Simulation summary

At the DFT (LDA) level, ordered Mg0.75Hg0.25O (P4/nmm, #129) shows a density of states N(E) averaged over approximately EF ± 0.4 eV of 0.038 states/eV per atom. At the DFT (r2SCAN) level, Ca3FeCu2O6 (C2/m) shows a density of states N(E) averaged over approximately EF ± 0.4 eV of 0.138 states/eV per atom, a spin polarisation of the electronic states near the Fermi level of -13.78 % and a largest on-site spin moment of 2.797 μB. At the rev-vdW-DF2 level, Pd2Ni4ZnCd5 (I4/mmm, #139) (at 6 GPa) shows a density of states N(E) averaged over approximately EF ± 0.4 eV of 0.406 states/eV per atom. According to optB88-vdW, Pb8Si7C (R3m, #160) has a density of states N(E) averaged over approximately EF ± 0.4 eV of 0.205 states/eV per atom. At the OFR2 level, Ge3C (P-4m2, #115) shows a density of states N(E) averaged over approximately EF ± 0.4 eV of 0.104 states/eV per atom. At the DFT (r2SCAN) level, CaGeIn4S8 (R3m, #160) shows a density of states N(E) averaged over approximately EF ± 0.4 eV of 0.118 states/eV per atom. At the TM level, CaMgGa2Al (F222, #22) shows a density of states N(E) averaged over approximately EF ± 0.4 eV of 0.262 states/eV per atom. At the DFT (r2SCAN) level, TiTaMnRu (Cmm2, #35) shows a density of states N(E) averaged over approximately EF ± 0.4 eV of 0.247 states/eV per atom and a largest normal-mode wavenumber at the simulation cell's Brillouin-zone center of 336.8 cm⁻¹. According to DFT (LDA), Mg3Hf4Zr2 (P-1, #2) has a density of states N(E) averaged over approximately EF ± 0.4 eV of 0.766 states/eV per atom. According to DFT (LDA), silicon(IV) selenide (Pa-3, #205) has a density of states N(E) averaged over approximately EF ± 0.4 eV of 0.433 states/eV per atom. According to DFT (LDA), Ta3Co5 (Cmmm) has a density of states N(E) averaged over approximately EF ± 0.4 eV of 0.930 states/eV per atom. According to hybrid DFT (HSE06), TiV2Mn (Immm, #71) has a density of states N(E) averaged over approximately EF ± 0.4 eV of 0.666 states/eV per atom. At the BEEF-vdW level, Hf3TiSe5Te3 (P3m1, #156) (at 4 GPa) shows a density of states N(E) averaged over approximately EF ± 0.4 eV of 0.318 states/eV per atom. At the MN15-L level, ordered CdSe0.8Te0.2 (I4/m, #87) shows a density of states N(E) averaged over approximately EF ± 0.4 eV of 0.232 states/eV per atom. According to HSE12s+SOC, LaCo2Ge2 (I4/mmm) has a density of states N(E) averaged over approximately EF ± 0.4 eV of 0.248 states/eV per atom. At the DFT (LDA) level, SrIrFeGe2 (F222, #22) shows a density of states N(E) averaged over approximately EF ± 0.4 eV of 0.785 states/eV per atom, a spin polarisation of the electronic states near the Fermi level of -42.60 % and a largest on-site spin moment of 0.936 μB. At the TM level, Pd9Al2Sn (P-3m1, #164) shows a density of states N(E) averaged over approximately EF ± 0.4 eV of 0.682 states/eV per atom. At the DFT (r2SCAN) level, Co9NiIr2 (P-62m, #189) shows a density of states N(E) averaged over approximately EF ± 0.4 eV of 0.805 states/eV per atom, a spin polarisation of the electronic states near the Fermi level of -54.02 %, a largest normal-mode wavenumber at the simulation cell's Brillouin-zone center of 275.1 cm⁻¹, a largest on-site spin moment of 1.963 μB and a mixing enthalpy with respect to P-6m2 Co3Ni and P-6m2 Co3Ir of -26.65 meV/atom. According to N12, TaNb2Ru3Ni3Cu3 (P-1, #2) has a density of states N(E) averaged over approximately EF ± 0.4 eV of 0.395 states/eV per atom. At the DFT (r2SCAN) level, W3SnSe4Te4 (Pmm2) (on the lattice of W3VSe4Te4) shows a density of states N(E) averaged over approximately EF ± 0.4 eV of 0.366 states/eV per atom. At the DFT (LDA) level, Hf2ZrIr6Pt3 (C2/m, #12) (-0.75% biaxial strain in the (001) plane) shows a density of states N(E) averaged over approximately EF ± 0.4 eV of 0.524 states/eV per atom. According to DFT (r2SCAN), Ti6Ru2Zn3Cd (I4mm) has a density of states N(E) averaged over approximately EF ± 0.4 eV of 0.634 states/eV per atom, a Hill shear modulus of 68.36 GPa, an isotropic Young's modulus in the Voigt–Reuss–Hill (VRH) scheme of 177.3 GPa, a largest normal-mode wavenumber at the simulation cell's Brillouin-zone center of 305.8 cm⁻¹, a mixing enthalpy with respect to P4/mmm Ti3RuZn2 and P4/mmm Ti3RuCd2 of 22.94 meV/atom and a ν_VRH of 0.297. According to rev-vdW-DF2, Ti6HfNb2In3 (Cmmm, #65) has a density of states N(E) averaged over approximately EF ± 0.4 eV of 1.201 states/eV per atom. At the HSE03 level, Ti4Co7Ni (P2/m, #10) (at 20 GPa) shows a density of states N(E) averaged over approximately EF ± 0.4 eV of 0.907 states/eV per atom. At the DFT (r2SCAN) level, YNi (P21/m) shows a density of states N(E) averaged over approximately EF ± 0.4 eV of 0.721 states/eV per atom and a largest normal-mode wavenumber at the simulation cell's Brillouin-zone center of 183.1 cm⁻¹. According to r²SCAN-L, FrPtClF5 (Cm, #8) has a density of states N(E) averaged over approximately EF ± 0.4 eV of 0.902 states/eV per atom. According to rVV10, Hf5S3Se5Te2 (P3m1, #156) (+3% biaxial strain in the (0001) plane) has a density of states N(E) averaged over approximately EF ± 0.4 eV of 0.246 states/eV per atom, an energy difference ΔE with respect to the unstrained lattice of 15.83 meV/atom and a mean in-plane stress (negative in compression) of 3.255 GPa. At the TASK level, CrWSi4 (F222, #22) shows a density of states N(E) averaged over approximately EF ± 0.4 eV of 0.216 states/eV per atom. At the DFT (PBEsol) level, HfZrZnN (C2/m) shows a density of states N(E) averaged over approximately EF ± 0.4 eV of 0.433 states/eV per atom, a Hill shear modulus of 74.67 GPa, an isotropic Young's modulus in the Voigt–Reuss–Hill (VRH) scheme of 191.1 GPa, a largest normal-mode wavenumber at the simulation cell's Brillouin-zone center of 574.9 cm⁻¹, a mixing enthalpy with respect to R-3m Hf2ZnN and R-3m Zr2ZnN of -8.975 meV/atom and a ν_VRH of 0.279. At the MS-PBEl level, Mg3TaNb2Pt6 (Cmmm) shows a density of states N(E) averaged over approximately EF ± 0.4 eV of 0.398 states/eV per atom and a mixing enthalpy with respect to P4/mmm MgTaPt2 and P4/mmm MgNbPt2 of -1.707 meV/atom. According to vdW-DF2, Mo6GaGe (Pm-3) has a density of states N(E) averaged over approximately EF ± 0.4 eV of 0.484 states/eV per atom. According to hybrid DFT (HSE06), Ti2Rh4SiGe (Cmmm, #65) has a density of states N(E) averaged over approximately EF ± 0.4 eV of 0.188 states/eV per atom, a Hill shear modulus of 92.46 GPa, an isotropic Young's modulus in the Voigt–Reuss–Hill (VRH) scheme of 245.8 GPa, a largest normal-mode wavenumber at the simulation cell's Brillouin-zone center of 369.3 cm⁻¹, a ν_VRH of 0.329 and a longitudinal wave speed cL in a polycrystal of 6.274 km s⁻¹.